First-principles data

[DFT (r2SCAN)] Th2Sb2N (P-3m1, No. 164): volume = 27 Å³/atom
[HSE06+D3] TlPbOBr (P4/nmm): formation energy = -0.9 eV/atom
[r2SCAN+rVV10] chalcopyrite zinc tin antimonide: formation energy = -0.1 eV/atom
[r2SCAN+rVV10] (10-10)-oriented Na2PtC2 surface (P-3m1, No. 164): surface energy = 0.4 J/m2
[hybrid DFT (HSE06)] PbGe3Se4 (Pm): computed band gap = 1.1 eV
[DFT (r2SCAN)] Rh3PbGe2 (P21/c): formation energy = -0.4 eV/atom
[r2SCAN+rVV10] (0001)-oriented Ca2Th5Si12 surface (P6/mmm, No. 191): surface energy = 0.4 J/m2
[DFT (r2SCAN)] (10-10)-oriented tungsten triboride surface (P-3m1, No. 164): work function = 5.0 eV
[r2SCAN+rVV10] I-copper tungsten sulfide: net magnetic moment = 0.0 μB/atom
[DFT (r2SCAN)] (010)-oriented LuTi2Ge surface (Cmcm, No. 63): work function = 2.8 eV
[our DFT code (PBEsol)] Si: the Si(001) surface with 1 As, 1 P and 4 H added, structure 2d3df6: energy from the start = -4.08 eV
[DFT (r2SCAN)] Eu2Co2SiN (Immm, No. 71): density = 7.36 g/cm³, energy above competing phases = 69 meV/atom, cohesive energy = 4.49 eV/atom, states at Fermi level = 1.01 per eV per atom
[r2SCAN+rVV10] Ba2Ni3N2 (Cmce, No. 64): largest atomic moment = 0.39 μB, magnetisation = 0.11 T, size of the spin polarisation at Fermi level = 2 %, lead of parallel spins over the best other order = 0.0 meV per magnetic atom
[DFT (r2SCAN)] (111)-oriented YPd surface (Cmcm, No. 63): work function = 3.4 eV
[r2SCAN, harmonic] HfCu2Si2 (I4/mmm, No. 139): lowest optical phonon at Γ (negative if imaginary) by r2SCAN = 135 cm⁻¹, highest phonon at Γ without the LO shift by r2SCAN = 542 cm⁻¹, lowest phonon among the waves that double the cell (negative if imaginary) by r2SCAN = 78 cm⁻¹, most imaginary phonon (negative, or 0 if there is none) by r2SCAN = 0 cm⁻¹, top of the phonon spectrum by r2SCAN = 542 cm⁻¹, mean phonon frequency by r2SCAN = 228 cm⁻¹
[VASP (PBEsol)] 4H polytype of SiC containing 10^20.7 Al dopant atoms/cm³ after growth at 1700 °C with anion share 1 (remark: in holes, at the solubility limit): log10 of the doping limit per cm³ = 19.87
[DFT (r2SCAN)] (0001)-oriented TiAlB4 surface (P6/mmm, No. 191): work function = 4.4 eV
[r2SCAN+rVV10] (001)-oriented AlZrTe surface (P4/nmm, No. 129): surface energy = 0.5 J/m2
[r2SCAN+rVV10] lithium metagallate (Pmc2_1, No. 26): formation energy = -2.2 eV/atom
[DFT (r2SCAN)] Gd2Ni4GaP3 (P4mm, No. 99): formation energy = -1.0 eV/atom
[LDA against the same mixture] potassium dihydrogen orthovanadate (P2_12_12_1, No. 19), compare: mixture: energy in LDA above the mixture of its competing phases = 25 meV per atom
[DFT (r2SCAN)] (100)-oriented NaCl-type ThGe surface: work function = 3.9 eV
[DFT (PBEsol)] PdAl12 (Cmmm, No. 65), compare: mixture: volume in PBEsol = 16.46 Å³ per atom, formation energy in PBEsol = -0.119 eV per atom
[DFT (r2SCAN)] indium orthovanadate (Cmcm, No. 63): formation energy = -2.3 eV/atom
[DFT (r2SCAN)] Ir2BeAl (Fm-3m, No. 225): computed band gap = 0.0 eV
[DFT (r2SCAN)] (103)-oriented BaRhGe3 surface (I4mm, No. 107): surface energy = 0.9 J/m2
[VASP (PBEsol)] GaAs:Ca ([Ca] = 10^19.5 cm⁻³, growth temperature 550 °C, anion share 0.8): log10 of the holes per cm³ = 11.15, log10 of the compensating charge per cm³ = 19.09, supersaturation = 1.24 eV
[hybrid DFT (HSE06)] YScO2Te (I4mm, No. 107): volume = 18 Å³/atom
[DFT (r2SCAN)] Eu2NF2 (P4/nmm, No. 129): volume = 15 Å³/atom
[r2SCAN+rVV10] (10-12)-oriented CuCdI3 surface (P-31m, No. 162): surface energy = 0.2 J/m2
[DFT (PBE)] BaIrSi3 (I4mm), (110) surface: work function = 3.5 eV
[DFT (r2SCAN)] cubic KSF: net magnetic moment = 0.0 μB/atom